First-principles data

| Formula | Symmetry | Case | Method | E_form [eV] |
|---|---|---|---|---|
| tetragonal Zn2PBr | I-42d | neutral point defect P_Br, supercell size: 32 atoms, reference: pure elements | DFT (PBEsol) | 2.77 |
| tetragonal Cs2PdI2Cl4 | I4/mmm | neutral point defect V_Cs, supercell size: 36 atoms, reference: pure elements | MACE-MPA-0+D3(BJ) (machine-learned potential) | 4.25 |